According to r2SCAN+U, Ga4NiMgO8 in R3m has an electron DOS mass mde of 0.28 m_e, a conduction-band effective DOS at room temperature of 3.7e+18 per cm³, a splitting between the lowest CB and the next like-spin CB of 2.25 eV, a mh of 8.8 m_e, a hole density-of-states effective mass of 21 m_e and a valence-band effective DOS at room temperature of 2.4e+21 per cm³.
At the r²SCAN level, Ni5MnAs in P4/mmm shows an ε2^inter(0.5 eV) of 50, an ε2^inter(0.75 eV) of 37, an ε2^inter(1 eV) of 41, an ε2^inter(1.25 eV) of 37, an ε2^inter(1.5 eV) of 37 and an ε2^inter(2 eV) of 25.